First-principles data

crystal	symmetry	measured	theory	remark	energy of formation [eV per atom]
B2NSb	I-42d	-	PET-MAD-S 1.6 (machine-learned potential)	-	0.43
NaAsSe2	R-3m	-	mBEEF	-	-0.52
SrMnRhP2	I-4m2	-	PET-OMat-S (machine-learned potential)	-	-0.91
ZnMnSr2O2Se2	Cm	-	PBEsol	-	-1.76
AlCu3Ba2	Cm	-	PET-MAD-S 1.6 (machine-learned potential)	-	-0.07
Pt6SnZr	Fm-3m	-	PBEsol	-	-0.70
ordered Ga0.625Al0.375Sb	R3m	-	PET-OMAD-S (machine-learned potential)	-	-0.12
HfWSe2Te2	P-6m2	-	HSE06	doubtful: it includes the strain energy of another functional's geometry	-0.53
Rb2O	P4_2/mnm	Rb2O (Fm-3m): formation enthalpy -78.9 kcal/mol, or -1.14 eV/atom (marked doubtful in source)	OFR2	-	-0.92
half-Heusler FeTaSb	-	-	r2SCAN	-	-0.19
PtPdZr4	P4/mmm	-	r2SCAN+SOC	-	-0.64
ordered ZnSn0.5Si0.5Sb2	I-4	-	HSE06	-	-0.08
LuYH4S4Cl2	Pm	-	r2SCAN	-	-1.32
AlIn2Zr	I-4m2	-	HSE06	-	-0.33
Zn3Ca2Se4Te	R3m	-	PET-MAD-S 1.6 (machine-learned potential)	-	-1.14
ordered In0.75Ga0.25P0.25As0.75	Amm2	-	LDA	-	-0.21